DFT results

Crystal, Symmetry, Theory, Theoretical smallest valence-to-conduction band separation at the same k-point [eV], Theoretical E_g (with SOC) [eV], Theoretical lowest direct energy gap with spin–orbit effects [eV]
LaSr2KTe4, P2/m, DFT-HSE06, 1.65, 1.37, 1.37